Computed values

We ran r²SCAN on a B substitutional on Ga adjacent to a F substitutional on N in wurtzite GaN (charge 0, C3v symmetry, atom: the defect's B, with 1 F and 3 N as neighbours) and found that its single-atom spring constant k_max along the stiffest direction with all other atoms clamped is 29.3 eV/Å², its on-site IFC (intermediate axis, other atoms fixed) is 18.6 eV/Å² and its self-force constant along the softest principal axis with the rest of the lattice frozen is 17.9 eV/Å².